Calculations on YGaN2 (space group P3m1) with LDA yield a shear modulus (Hill average) of 39.08 GPa, a Young's modulus (Hill average) of 107.1 GPa, an elastic constant C11 of 200.3 GPa, an elastic constant C12 of 97.76 GPa and an elastic constant C13 of 114.5 GPa.
With GFN1-xTB (tight binding), we obtain for ordered Si0.5Ge0.5 (space group P-3m1) ((11-20) in-plane biaxial strain of +2.4%) a lowest optical phonon at the zone centre (negative if imaginary) of 72.61 cm⁻¹.